Calculations on HgBe<sub>7</sub>NiHf<sub>8</sub>Cs<sub>2</sub>Te<sub>8</sub> (P1) with r2SCAN+rVV10 yield a magnetic moment of 0.00 μB/atom. With r2SCAN+rVV10, we obtain for Al<sub>2</sub>InBeAsSe<sub>4</sub> (P1) a formation energy of -0.82 eV/atom. Calculations on AcKN<sub>2</sub>H<sub>2</sub> (Cm) with DD-r2SCANH with spin-orbit coupling yield a theoretical band gap of 3.64 eV. With HSE06+D3, we obtain for Cd(OH)F (P212121) a theoretical least direct gap of 3.90 eV and a density of 5.44 g/cm³. Calculations on a neutral Cu vacancy in Ni2CuAl3 (P-3m1) with r²SCAN yield a change of the net moment by a vacancy of 0.00 μB. With B3LYP, we obtain for Sn<sub>16</sub>HfCa<sub>15</sub>O<sub>48</sub> (R3) a magnetic moment of 0.00 μB/atom. Calculations on LaBaGe<sub>2</sub>(001) (Pmmn) with r²SCAN yield a work function of 2.06 eV. With r2SCAN+rVV10, we obtain for Cs3(PF6)Te (P4/mbm) a density of 3.48 g/cm³, an energy above competing phases of 117 meV/atom and a cohesive energy of 3.76 eV/atom. With HSEsol, we obtain for NiLaF<sub>6</sub> (R-3) a magnetic moment of 0.00 μB/atom. Calculations on tin dioxide (Pbcn) with G0W0 with spin-orbit coupling yield a theoretical band gap of 3.64 eV. Experimentally, SnO2 (P42/mnm) has a band gap of 3.5 eV (n-type electrode). With r2SCAN+rVV10, we obtain for tetragonal arsenic pentoxide(100) a surface energy of 0.94 J/m2. With r²SCAN, we obtain for the (021) surface of Pt3InSn5 (C2/m) a surface energy of 0.71 J/m2. With r2SCAN+rVV10, we obtain for TlSbO<sub>2</sub> (Pbcm) a density of 7.20 g/cm³, an energy above competing phases of 86 meV/atom and a cohesive energy of 3.85 eV/atom. Calculations on TlFeCO<sub>6</sub>Se (R-3) with r2SCAN+U+rVV10 yield a magnetic moment of 0.00 μB/atom. Calculations on tungsten sulfoselenide (P-3m1) with HSE06+D3 yield a volume of 17.8 Å³/atom. Calculations on CrMnCuO<sub>4</sub> (Imma) with r2SCAN+U yield a largest atomic moment of 3.17 μB, a magnetisation of 0.97 T, a size of the spin polarisation at Fermi level of 100 % and a lead of parallel spins over the best other order of 25.8 meV per magnetic atom. Calculations on TiO2 (P-31m) with r²SCAN yield a shear modulus of 114 GPa and a Young's modulus of 291 GPa. In experiments on TiO2 (phase not stated), the Young's modulus is 280 GPa (typical, dense ceramic). In experiments on TiO2 (rutile, P42/mnm), the shear modulus is 111 GPa. Calculations on AlGa<sub>3</sub>Cu<sub>12</sub> (Im-3m) with r²SCAN yield a bulk modulus of 150 GPa. Calculations on Rh<sub>4</sub>Zr<sub>8</sub>B<sub>19</sub> (P-3m1) with r²SCAN yield a shear modulus of 176 GPa and a Young's modulus of 425 GPa. Calculations on Sn<sub>4</sub>Cd<sub>4</sub>AgRh<sub>4</sub>Li<sub>3</sub>(110) (P-43m) with the study of adsorption in HSE06+D4 (starting from r2SCAN+rVV10's structures) (remark: on one of two sides that nearly tie) yield an adsorption energy of H by HSE06+D4 of -0.48 eV. Calculations on Cu<sub>2</sub>AlSi<sub>4</sub>O<sub>12</sub>H (P1) with r2SCAN+U+rVV10 yield a bulk modulus of 56 GPa. With r²SCAN, we obtain for ReV<sub>2</sub> (P4<sub>2</sub>/mnm) a density of 11.30 g/cm³, an energy above competing phases of 234 meV/atom, a cohesive energy of 5.79 eV/atom and a states at Fermi level of 0.96 per eV per atom. Calculations on In<sub>4</sub>SbAsP<sub>2</sub> (I-4) with the study of doping limits (r2SCAN+rVV10, against HSE06's band edges) yield a p-type doping limit above the valence-band top of -0.48 eV and a n-type doping limit below the conduction-band bottom of -0.94 eV. With r²SCAN, we obtain for HgLi<sub>2</sub>Cl<sub>4</sub> (Fd-3m) an electronic permittivity by r2SCAN of 3.38. With r²SCAN, we obtain for NiMo<sub>4</sub>Hf<sub>9</sub> (P6<sub>3</sub>/mmc) a theoretical band gap of 0.00 eV. Calculations on K3CaY3Sc6Ni6Bi8Se3 (P3m1) with r²SCAN yield a magnetic moment of 0.00 μB/atom. Calculations on niobium indium carbide MAX phase(0001) with r²SCAN yield an adsorption energy of whole H2O in r2SCAN of -0.76 eV. Calculations on GaScO<sub>3</sub> (Pnma) with HSE yield a theoretical band gap of 5.40 eV. Calculations on ZrSc<sub>4</sub>N<sub>5</sub> (I4/mmm) with GGA-PBEsol yield a theoretical band gap of 0.00 eV. Calculations on the (10-12) surface of hexagonal WSi2 (P6222) with r2SCAN+rVV10 yield a work function of 4.83 eV. Measurements on WSi2 (I4/mmm) find a work function of 4.7 eV (300 K). Calculations on ScPdSn (P-62c) with r²SCAN yield a magnetic moment of 0.00 μB/atom. With r²SCAN, we obtain for trisodium phosphate (P2<sub>1</sub>3) a formation energy of -2.32 eV/atom. When Na3PO4 (P-421c) is measured, the formation enthalpy is -2.48 eV/atom (298 K).